Computed values

| formula | case | method | quadrupole coupling eQVzz/h of ²⁷Al [MHz] | net spin on the atom (in its Voronoi cell) [electrons] |
|---|---|---|---|---|
| sapphire (Al$_{2}$O$_{3}$) | technetium incorporated on the aluminum sublattice, charge +1, spin 3/2, about C3 symmetry, nucleus: Al with 6 O at 1.84 to 1.99 Å, 3.56 Å from the atom with the most spin, mean of 3 alike | PBEsol on HSE06 geometries | 2.58 | 0.006 |
| w-AlN | manganese incorporated on the aluminum sublattice, charge +1, spin 3/2, about Cs symmetry, nucleus: Al with 4 N at 1.87 to 1.94 Å, 3.05 Å from the atom with the most spin, mean of 2 alike | PBEsol on HSE06 geometries | 5.83 | 0.007 |